DFT results

- c-silicon, Pt–O defect pair (Pt$_\text{Si}$–O$_\text{i}$), charge -1, spin 1/2, about Cs symmetry, nucleus: Pt with 4 Si at 2.29 to 2.34 Å, part of the defect and with the most spin: HSE06 (remark: transition-metal guests' couplings missed their lab check; sensitive to the k-mesh; much of the isotropic part may be the PAW potential's error; rough, as it's sensitive to the k-mesh; the orbital term is left out, and may be large) isotropic hfcc for ¹⁹⁵Pt -442 MHz